compound, system, functional, remark, energy relative to AbA BaaB stacking [meV per unit cell], van der Waals gap (distance between facing atomic planes) [Å], electrostatic potential difference (vacuum above minus vacuum below) [mV]
an antiparallel bilayer of GaS on H-MoTe2 with its upper layer shifted 5/12 of the cell's long diagonal from AbA AccA stacking, "sites lettered from the bottom, anions in capitals, strained to a common lattice, AbA BaaB is at 1/3", r²SCAN+rVV10, not checked against measurements, 9.29, 3.474, 28.2
a bilayer of GaSe-type Ga2SSe (Se-Ga-Ga-S from the bottom) on H-MoTe2 with its upper layer shifted 5/12 of the cell's long diagonal from AbA AccA stacking, "sites lettered from the bottom, anions in capitals, strained to a common lattice, AbA BaaB is at 1/3", r²SCAN+rVV10, not checked against measurements, 9.72, 3.518, -169.1